First-principles data

1. initially bare amorphous InGaZnO4, then modified (added HBr: 3.4 per nm²), recoil ejection of Br from the surface, kick along the outward normal to the Br atom, which has 1 Br-In bond to the surface and is outermost, 1.16 nm² cell at 0 K, one trajectory after a recoil of 4.614 eV: r2SCAN molecular dynamics (remark: the fragment may still share charge with the slab where its flight was stopped; a learned potential made the glass) restoring force on the bromine atom at t = 155.8 fs 0.29 eV/Å